Computed values

## oxygen vacancy near the a-ZrO2/a-Al2O3 interface, distance to interface 1 = 5.4 Å, in a-ZrO2, Zr coordination number 3
HSE06 hybrid DFT results
remark: one site in one model; a metastable level; the glass itself may hold the carrier; a lower structure may be missing; this method missed its lab check; includes rebonding
vertical level above valence band of amorphous ZrO2 (charge +1 to +2): 2.74 eV
relaxation energy after the vertical transition (charge +1 to +2): 1.48 eV
mass-weighted displacement ΔQ between the charge states (+2/+1): 14.1 amu^½ Å